Compound	Space group	Case	Method	Result
C2H6Hg2O6S2	C2/c	at 3 GPa	HSE06+D3(BJ)	calculated smallest direct gap 4.318 eV; hole mass (harmonic mean over directions) 1.088 m_e
ZrAg3F7	R3m, No. 160	-	PBEsol	onset of strong absorption (10 per μm) 2.785 eV; reflectance at 589 nm 11.66 %; refractive index at 589 nm 2.013; extinction coefficient at 589 nm 0.192; refractive index at 193 nm 1.843; extinction coefficient at 193 nm 0.465
MnAl6Ge2	P-62m	-	PBEsol+DMFT	largest lasting moment of a d shell in the paramagnet 0.515 μB; largest instantaneous moment of a d shell 1.905 μB; mass enhancement of the quasiparticles 1.544
Ni3YSi2	P6/mmm, No. 191	-	r2SCAN+rVV10	density of states within about 0.2 eV of the Fermi level 0.664 states/eV per atom
MnPd3Zn4	P4/mmm	-	TASK	magnetic moment 0.48 μB per atom
Cd2Hg2Zn4SeS7	Pm	+4.5% shear strain between [010] and [001]	HSE06	calculated smallest direct gap 1.718 eV
GaRhV3Nb3	R3, No. 146	-	PBEsol	density of states within about 0.2 eV of the Fermi level 1.214 states/eV per atom
LaAu2ZnPb	P4/nmm	-	PBEsol	volume 23.0 Å³ per atom